Calculated properties

r2SCAN meta-GGA run on orthorhombic LaPdCu₂ [Cmcm] finished: absorption of a small sphere in water (400 to 700 nm) = 18 μm²/μm³, absorption of a small sphere in water (700 to 1350 nm) = 5.6 μm²/μm³
r2SCAN meta-GGA run on orthorhombic PaNH₂ [Pmmn] finished: field gradient Vzz (N) = 0.71 ×10²¹ V/m², field gradient's asymmetry (N) = 0.23, quadrupole coupling size (N) = 0.352 MHz, highest NQR line (N) = 0.284 MHz, field gradient Vzz (H) = -0.48 ×10²¹ V/m², field gradient's asymmetry (H) = 0.60
r2SCAN meta-GGA run on orthorhombic Sr₂Zn₅Sn₃ [Ibam], 119Sn Mössbauer effect finished: mean isomer shift against CaSnO3 or SnO2 = 1.89 mm/s
r2SCAN meta-GGA run on tetragonal Rh₂SbO₆ [P4₂/mnm] finished: states at the Fermi level per eV per atom of its element (Rh 4d) = 0.52, states at the Fermi level per eV per atom of its element (Sb 5s) = 0.002, states at the Fermi level per eV per atom of its element (Sb 5p) = 0.017, states at the Fermi level per eV per atom of its element (O 2p) = 0.13
r2SCAN meta-GGA run on monoclinic YAu₉Zn₃ [C2/m] finished: absorption of a small sphere in water (400 to 700 nm) = 24 μm²/μm³, absorption of a small sphere in water (700 to 1350 nm) = 3.0 μm²/μm³
r2SCAN+rVV10 run on triclinic C₁₃H₉ClN₂O₂S [P1̄] finished: formation energy = -0.1 eV/atom
r2SCAN meta-GGA run on trigonal Lu₂CH₂ [P3̄m1] finished: resistivity times mean free path along worst axis = 79.7 ×10⁻¹⁶ Ω m²
r2SCAN meta-GGA run on monoclinic SrAg₂RuF₈ [P2/m] finished: mean spins with what they induce (Ru) = 2 μB